First-principles data

Calculations on Fe4Co3Pt (P4/mmm, tetragonal) with PET-OMat-S (machine-learned potential) yield a bulk modulus B0 of 167 GPa.
Calculations on ordered Hg0.8Mg0.2Te (Imm2, orthorhombic) with MACE-MPA-0+D3(BJ) (machine-learned potential) yield a bulk modulus B0 of 39 GPa.
Calculations on PtCuAl2 (P4/mmm) with PET-OMat-S (machine-learned potential) yield a bulk modulus B0 of 145 GPa.
With MACE-MPA-0 (machine-learned potential), we obtain for Pb2HfNbO6 (P4/mmm, tetragonal) a bulk modulus B0 of 165 GPa.
With MACE-MPA-0 (machine-learned potential), we obtain for LiAgS (P4/nmm) a bulk modulus B0 of 53 GPa.
Calculations on ZnTiNiO4 (Imma, orthorhombic) with PET-OMat-S (machine-learned potential) yield a bulk modulus B0 of 161 GPa.
With PET-OMAD-S (machine-learned potential), we obtain for B2 TiCu (Pm-3m) a bulk modulus B0 of 131 GPa.
With MACE-MPA-0 (machine-learned potential), we obtain for CoNiCu2 (Cmmm, orthorhombic) a bulk modulus B0 of 158 GPa.